Computed values

Q: What does PBEsol give for tetragonal (P42/nmc) ZrO2 with La on 6.25% of the cation sites and compensating vacancies on 1.56% of the O sites (clamped to the polar phase's (111) plane at +2% biaxial strain, in its own lowest orientation, one quasi-random Zr30La2O63 cell) (remark: the same calculation in r2SCAN+rVV10 missed its lab check; the tetragonal cell is distorted, and is tetragonal only on average)?
A: The ΔE relative to the polar Pca2_1 film is -7.9 meV per formula unit.

Task: estimate the r2SCAN+rVV10 result for the antipolar Pbca phase of HfO2 with 12.5% Ti substitution on the cation sublattice (epitaxially strained to the (001) plane of the polar phase at 0% biaxial strain, in its own lowest-energy orientation, single Hf28Ti4O64 SQS) (remark: not checked against measurements).
Answer: ΔE relative to the polar Pca2_1 film -12.5 meV per formula unit

Task: estimate the PBEsol result for gallium-doped ZrO2 in the polar Pca2_1 phase, Ga on 6.25% of cation sites with compensating V_O on 1.56% of O sites (epitaxially strained to the (111) plane of the polar phase at -1% biaxial strain, in its own lowest-energy orientation, single Zr30Ga2O63 SQS) (remark: not checked against measurements; the polar phase is strongly distorted; the best-oriented polar phase is strongly distorted).
Answer: ΔE relative to the polar Pca2_1 film 0.0 meV per formula unit

Task: estimate the r2SCAN result for monoclinic (P21/c) HfO2 with Ca on 6.25% of the cation sites and compensating vacancies on 3.12% of the O sites (clamped to the polar phase's (001) plane at +2% biaxial strain, in its own lowest orientation, one quasi-random Hf30Ca2O62 cell) (remark: not checked against measurements).
Answer: ΔE relative to the polar Pca2_1 film -73.5 meV per formula unit

Task: estimate the PBEsol result for the tetragonal polymorph of HfO2 (P42/nmc) with 6.25% of its cation sites taken by La and 6.25% by Ta (epitaxially strained to the (001) plane of the polar phase at -2% biaxial strain, in its own lowest-energy orientation, single Hf28La2Ta2O64 SQS) (remark: the same calculation in r2SCAN+rVV10 missed its lab check; the tetragonal cell is distorted, and is tetragonal only on average).
Answer: ΔE relative to the polar Pca2_1 film 19.1 meV per formula unit

Task: estimate the PBEsol result for the P21/c monoclinic phase of Hf0.5Zr0.5O2 with Lu dopants at 6.25% of cation sites and charge-neutralizing O vacancies at 1.56% of sites (epitaxially strained to the (111) plane of the polar phase at +2% biaxial strain, in its own lowest-energy orientation, single Hf15Zr15Lu2O63 SQS) (remark: not checked against measurements).
Answer: ΔE relative to the polar Pca2_1 film -13.7 meV per formula unit

Task: estimate the HSE06 on r2SCAN+rVV10 geometries result for polar orthorhombic (Pca21) ZrO2 with Sn on 6.25% of the cation sites (clamped to the polar phase's (001) plane at +2% biaxial strain, in its own lowest orientation, one quasi-random Zr30Sn2O64 cell) (remark: not checked against measurements).
Answer: ΔE relative to the polar Pca2_1 film -13.1 meV per formula unit

Task: estimate the r2SCAN+rVV10 result for antipolar o-HfO2 (Pbca) with 3.12% Be cation substitution compensated by 1.56% vacancies on the O sublattice (epitaxially strained to the (111) plane of the polar phase at -2% biaxial strain, in its own lowest-energy orientation, single Hf31BeO63 SQS) (remark: not checked against measurements).
Answer: ΔE relative to the polar Pca2_1 film -21.7 meV per formula unit

Q: What does r2SCAN+rVV10 give for cerium-doped Hf0.5Zr0.5O2, monoclinic P21/c polymorph, 12.5% cation-site doping (epitaxially strained to the (001) plane of the polar phase at 0% biaxial strain, in its own lowest-energy orientation, single Hf14Zr14Ce4O64 SQS) (remark: not checked against measurements)?
A: The ΔE relative to the polar Pca2_1 film is -4.7 meV per formula unit.

Q: What does r2SCAN give for gallium-doped Hf0.5Zr0.5O2 in the polar Pca2_1 phase, Ga on 12.5% of cation sites with compensating V_O on 3.12% of O sites (epitaxially strained to the (111) plane of the polar phase at 0% biaxial strain, in its own lowest-energy orientation, single Hf14Zr14Ga4O62 SQS) (remark: not checked against measurements)?
A: The ΔE relative to the polar Pca2_1 film is -2.3 meV per formula unit.

Q: What does r2SCAN+rVV10 give for scandium-doped Hf0.5Zr0.5O2 in the polar Pca2_1 phase, Sc on 12.5% of cation sites with compensating V_O on 3.12% of O sites (epitaxially strained to the (001) plane of the polar phase at 0% biaxial strain, in its own lowest-energy orientation, single Hf14Zr14Sc4O62 SQS) (remark: not checked against measurements)?
A: The ΔE relative to the polar Pca2_1 film is 0.0 meV per formula unit.

Q: What does HSE06 on r2SCAN+rVV10 geometries give for tetragonal (P42/nmc) Hf0.5Zr0.5O2 with Be on 3.12% of the cation sites and compensating vacancies on 1.56% of the O sites (clamped to the polar phase's (001) plane at +2% biaxial strain, in its own lowest orientation, one quasi-random Zr16Hf15BeO63 cell) (remark: the same calculation in r2SCAN+rVV10 missed its lab check; the tetragonal cell is distorted, and is tetragonal only on average)?
A: The ΔE relative to the polar Pca2_1 film is 16.4 meV per formula unit.

Q: What does r2SCAN+rVV10 give for antipolar orthorhombic (Pbca) HfO2 with Gd on 6.25% of the cation sites and compensating vacancies on 1.56% of the O sites (clamped to the polar phase's (111) plane at +3% biaxial strain, in its own lowest orientation, one quasi-random Hf30Gd2O63 cell) (remark: not checked against measurements)?
A: The ΔE relative to the polar Pca2_1 film is -6.6 meV per formula unit.

Q: What does r2SCAN give for polar orthorhombic (Pca21) HfO2 with In on 6.25% of the cation sites and compensating vacancies on 1.56% of the O sites (clamped to the polar phase's (001) plane at 0% biaxial strain, in its own lowest orientation, one quasi-random Hf30In2O63 cell) (remark: not checked against measurements)?
A: The ΔE relative to the polar Pca2_1 film is 0.0 meV per formula unit.

Task: estimate the LDA result for the antipolar Pbca phase of HfO2 with 12.5% Ce substitution on the cation sublattice (epitaxially strained to the (111) plane of the polar phase at 0% biaxial strain, in its own lowest-energy orientation, single Hf28Ce4O64 SQS) (remark: not checked against measurements).
Answer: ΔE relative to the polar Pca2_1 film -6.9 meV per formula unit

Task: estimate the PBEsol result for polar orthorhombic (Pca21) ZrO2 with Sr on 6.25% of the cation sites and compensating vacancies on 3.12% of the O sites (clamped to the polar phase's (001) plane at 0% biaxial strain, in its own lowest orientation, one quasi-random Zr30Sr2O62 cell) (remark: not checked against measurements).
Answer: ΔE relative to the polar Pca2_1 film 0.0 meV per formula unit

Q: What does LDA give for lanthanum-doped ZrO2 in the polar Pca2_1 phase, La on 12.5% of cation sites with compensating V_O on 3.12% of O sites (epitaxially strained to the (001) plane of the polar phase at +2% biaxial strain, in its own lowest-energy orientation, single Zr28La4O62 SQS) (remark: not checked against measurements; the polar phase is strongly distorted; the best-oriented polar phase is strongly distorted)?
A: The ΔE relative to the polar Pca2_1 film is -14.9 meV per formula unit.

Q: What does LDA give for the tetragonal (P42/nmc) phase of Hf0.5Zr0.5O2 doped with Ba on 6.25% of cation sites, with 3.12% of the O sites vacant for charge compensation (epitaxially strained to the (001) plane of the polar phase at -2% biaxial strain, in its own lowest-energy orientation, single Hf15Zr15Ba2O62 SQS) (remark: the same calculation in r2SCAN+rVV10 missed its lab check; the tetragonal cell is distorted, and is tetragonal only on average)?
A: The ΔE relative to the polar Pca2_1 film is -9.8 meV per formula unit.

Task: estimate the LDA result for antipolar o-HfO2 (Pbca) with 6.25% Y cation substitution compensated by 1.56% vacancies on the O sublattice (epitaxially strained to the (111) plane of the polar phase at +1% biaxial strain, in its own lowest-energy orientation, single Hf30Y2O63 SQS) (remark: not checked against measurements).
Answer: ΔE relative to the polar Pca2_1 film -8.8 meV per formula unit

Q: What does PBEsol give for antipolar orthorhombic (Pbca) HfO2 with Al on 6.25% of the cation sites and Nb on 6.25% of the cation sites (clamped to the polar phase's (001) plane at -2% biaxial strain, in its own lowest orientation, one quasi-random Hf28Al2Nb2O64 cell) (remark: not checked against measurements)?
A: The ΔE relative to the polar Pca2_1 film is -16.3 meV per formula unit.

Task: estimate the PBEsol result for ZrO2 with the monoclinic P21/c structure, N incorporated on 3.12% of anion sites, O-site vacancies (1.56%) providing charge compensation (Zr32O61N2 cell, energetically most favorable orientation of this phase when held to the polar phase's (001) plane at +2% equibiaxial strain) (remark: not checked against measurements).
Answer: ΔE relative to the polar Pca2_1 film -88.5 meV per formula unit

Q: What does LDA give for antipolar o-HfO2 (Pbca) (in-plane lattice fixed to the polar phase's (101) plane at +3% biaxial strain, most stable orientation of this phase) (remark: not checked against measurements)?
A: The ΔE relative to the polar Pca2_1 film is -12.6 meV per formula unit.

Task: estimate the PBEsol result for monoclinic (P21/c) HfO2 with La on 6.25% of the cation sites and compensating vacancies on 1.56% of the O sites (clamped to the polar phase's (111) plane at +1% biaxial strain, in its own lowest orientation, one quasi-random Hf30La2O63 cell) (remark: not checked against measurements).
Answer: ΔE relative to the polar Pca2_1 film 26.1 meV per formula unit

Q: What does r2SCAN+rVV10 give for the P21/c monoclinic phase of HfO2 with Sc dopants at 6.25% of cation sites and charge-neutralizing O vacancies at 1.56% of sites (epitaxially strained to the (111) plane of the polar phase at +2% biaxial strain, in its own lowest-energy orientation, single Hf30Sc2O63 SQS) (remark: not checked against measurements)?
A: The ΔE relative to the polar Pca2_1 film is -12.1 meV per formula unit.

Q: What does LDA give for lutetium-doped HfO2 in the polar Pca2_1 phase, Lu on 6.25% of cation sites with compensating V_O on 1.56% of O sites (epitaxially strained to the (111) plane of the polar phase at +2% biaxial strain, in its own lowest-energy orientation, single Hf30Lu2O63 SQS) (remark: not checked against measurements)?
A: The ΔE relative to the polar Pca2_1 film is 0.0 meV per formula unit.

Q: What does r2SCAN give for tetragonal (P42/nmc) ZrO2 with Ba on 6.25% of the cation sites and compensating vacancies on 3.12% of the O sites (clamped to the polar phase's (001) plane at -2% biaxial strain, in its own lowest orientation, one quasi-random Zr30Ba2O62 cell) (remark: the same calculation in r2SCAN+rVV10 missed its lab check; the tetragonal cell is distorted, and is tetragonal only on average)?
A: The ΔE relative to the polar Pca2_1 film is -5.1 meV per formula unit.

Task: estimate the LDA result for the P21/c monoclinic phase of ZrO2 with La dopants on 6.25% of cation sites and Ta co-dopants on 6.25% (epitaxially strained to the (001) plane of the polar phase at -2% biaxial strain, in its own lowest-energy orientation, single Zr28La2Ta2O64 SQS) (remark: not checked against measurements).
Answer: ΔE relative to the polar Pca2_1 film -6.4 meV per formula unit

Q: What does LDA give for orthorhombic Pca2₁ ZrO2 (in-plane lattice fixed to the polar phase's (101) plane at +3% biaxial strain, most stable orientation of this phase) (remark: not checked against measurements)?
A: The ΔE relative to the polar Pca2_1 film is 0.0 meV per formula unit.

Q: What does LDA give for antipolar orthorhombic (Pbca) HfO2 with Al on 6.25% of the cation sites and Ta on 6.25% of the cation sites (clamped to the polar phase's (001) plane at -2% biaxial strain, in its own lowest orientation, one quasi-random Hf28Al2Ta2O64 cell) (remark: not checked against measurements)?
A: The ΔE relative to the polar Pca2_1 film is -24.2 meV per formula unit.

Q: What does PBEsol give for Hf0.5Zr0.5O2, tetragonal, S.G. P42/nmc (epitaxially strained to the (101) plane of the polar phase at -1% biaxial strain, in its own lowest-energy orientation, single Hf16Zr16O64 SQS) (remark: the same calculation in r2SCAN+rVV10 missed its lab check)?
A: The ΔE relative to the polar Pca2_1 film is 52.4 meV per formula unit.

Q: What does r2SCAN+rVV10 give for antipolar orthorhombic Pbca Hf0.5Zr0.5O2 with cation fractions of 6.25% lanthanum and 6.25% tantalum (epitaxially strained to the (001) plane of the polar phase at 0% biaxial strain, in its own lowest-energy orientation, single Hf14Zr14La2Ta2O64 SQS) (remark: not checked against measurements)?
A: The ΔE relative to the polar Pca2_1 film is -14.8 meV per formula unit.

Task: estimate the HSE06 on r2SCAN+rVV10 geometries result for polar orthorhombic ZrO2 (space group Pca2_1) with 6.25% of the cations replaced by La and 6.25% by Nb (epitaxially strained to the (001) plane of the polar phase at -2% biaxial strain, in its own lowest-energy orientation, single Zr28La2Nb2O64 SQS) (remark: not checked against measurements).
Answer: ΔE relative to the polar Pca2_1 film -19.2 meV per formula unit